Simulation summary

| compound | symmetry | case | theory | remark | result |
|---|---|---|---|---|---|
| Rb2Co3Ga13 | Amm2 | - | r2SCAN+rVV10 | - | largest local moment 1.01 Bohr magnetons; net magnetization 0.00 T; absolute spin polarisation at the Fermi level 0.00 %; energetic preference for ferromagnetism over the lowest-lying alternative ordering -7 meV per magnetic atom |
| Sr4Sm4Ga3AlO16 | P-1 | (001) surface, against: CdTe | band alignment in G0W0 (on r2SCAN's bands) | 4f levels left out | ionization energy (G0W0) 5.94 eV; electron affinity χ at the G_0W_0 level -0.39 eV; G0W0 conduction band offset relative to CdTe for the most stable surface 4.88 eV; VBO for holes coming from CdTe (G₀W₀, most stable face) -0.35 eV; lower of the electron and hole barriers from CdTe (G0W0) -0.35 eV |
| cubic HfMn | Pm-3m | - | DFT (r2SCAN) | - | volumetric mass density 10.86 g/cm^3; energy above the lowest-energy combination of other phases 142 meV atom⁻¹; atomisation energy per atom 4.80 eV atom⁻¹; density of states at the Fermi level 1.65 per eV per atom |
| monoclinic barium bismuth titanate | Cm | - | DFT (r2SCAN) | - | formation energy -2.5 eV atom⁻¹ |
| orthorhombic Li2SnV2O6 | Pnma | - | r2SCAN+U | - | G 77 GPa; Young modulus 191 GPa |
| cubic Li4BaAl6O12 | I-43m | - | DFT (r2SCAN) | - | volumetric mass density 2.79 g/cm^3; energy above the lowest-energy combination of other phases 213 meV atom⁻¹; atomisation energy per atom 5.65 eV atom⁻¹ |
| orthorhombic Ca2CrO4(101) | Pbam | - | DFT (r2SCAN) | - | E_vac − EF 2.8 eV |
| CuReO4 | Fd-3m | - | r2SCAN+U | - | V/N 14 Å³/atom |
| NaBiTiO4 | Pca21 | - | r2SCAN+rVV10 | - | electron effective mass for density of states calculations 3.08 mₑ; m*_DOS,h 7.41 mₑ; minimum energy separation to the next conduction band for states near the CBM 0.00 eV; lightest principal electron mass 0.82 mₑ; splitting between the spin-up and spin-down conduction band minima 0.00 eV; energy separation to the next conduction band at the CBM 0.00 eV |
| TaFeAl | Imma | - | r2SCAN, from the Fermi surface | - | mean plasma energy ħω_p 1.88 eV |
| Re4TcC3 | P3m1 | - | DFT (r2SCAN) | - | compression modulus 416 GPa |
| rhombohedral Bi6TeO12 | R-3 | - | G0W0@r2SCAN | - | theoretical electronic energy gap Eg in the G0W0 approximation 3.82 eV |